Computed values

At the r2SCAN level, hexagonal Mn2Hf [#194] shows a maximum local moment m_max of 3.19 μB, a volume magnetization μ_0M of 0.00 T, a magnitude of the spin polarization at the Fermi level of 0.00 % and a ferromagnetic stabilization energy relative to the lowest competing magnetic order of -199 meV per magnetic atom.

According to r2SCAN, rhombohedral Ti3Mg11O14 [#146] has a maximum local moment m_max of 0.40 μB, a volume magnetization μ_0M of 0.00 T and a ferromagnetic stabilization energy relative to the lowest competing magnetic order of -11 meV per magnetic atom.

At the r2SCAN level, monoclinic IrCu6O8 [#10] shows a maximum local moment m_max of 0.53 μB, a volume magnetization μ_0M of 0.03 T and a magnitude of the spin polarization at the Fermi level of 70 %.

According to r2SCAN, KSr2GdSn12O16 [P3] (remark: the magnetic order is undecided) has a maximum local moment m_max of 6.89 μB, a volume magnetization μ_0M of 0.14 T and a ferromagnetic stabilization energy relative to the lowest competing magnetic order of 0.0 meV per magnetic atom.

At the r²SCAN+U level, GdTiSiO5 [Pbam] (remark: the magnetic order is undecided) shows a maximum local moment m_max of 6.86 μB, a volume magnetization μ_0M of 0.79 T and a ferromagnetic stabilization energy relative to the lowest competing magnetic order of -8 meV per magnetic atom.

According to r2SCAN, triclinic Mn6Ge [#2] has a maximum local moment m_max of 3.64 μB, a volume magnetization μ_0M of 0.00 T, a magnitude of the spin polarization at the Fermi level of 0.00 % and a ferromagnetic stabilization energy relative to the lowest competing magnetic order of -174 meV per magnetic atom.

At the OFR2 level, cubic GaNbMn2 [#225] shows a maximum local moment m_max of 1.23 μB, a volume magnetization μ_0M of 0.44 T, a magnitude of the spin polarization at the Fermi level of 100 % and a ferromagnetic stabilization energy relative to the lowest competing magnetic order of 51 meV per magnetic atom.

At the r2SCAN level, tetragonal Co2FeMn [#123] shows a maximum local moment m_max of 3.12 μB, a volume magnetization μ_0M of 2.30 T, a magnitude of the spin polarization at the Fermi level of 51 % and a ferromagnetic stabilization energy relative to the lowest competing magnetic order of 191 meV per magnetic atom.

At the r2SCAN level, tetragonal Ni2Sr2BN3 [#123] (remark: the magnetic order is undecided) shows a maximum local moment m_max of 0.56 μB, a volume magnetization μ_0M of 0.12 T, a magnitude of the spin polarization at the Fermi level of 38 % and a ferromagnetic stabilization energy relative to the lowest competing magnetic order of 0.0 meV per magnetic atom.

According to r²SCAN+rVV10, trigonal ZnTb18Pb8I18 [#164] (remark: 4f moments left out) has a maximum local moment m_max of 0.26 μB and a volume magnetization μ_0M of 0.01 T.

At the r2SCAN level, triclinic Ag3AuRu2S6O24 [#2] (remark: the magnetic order is undecided) shows a maximum local moment m_max of 0.83 μB, a volume magnetization μ_0M of 0.05 T and a magnitude of the spin polarization at the Fermi level of 100 %.

According to r²SCAN+U, rhombohedral HfMnO3 [#161] has a maximum local moment m_max of 4.17 μB, a volume magnetization μ_0M of 0.00 T and a ferromagnetic stabilization energy relative to the lowest competing magnetic order of -24 meV per magnetic atom.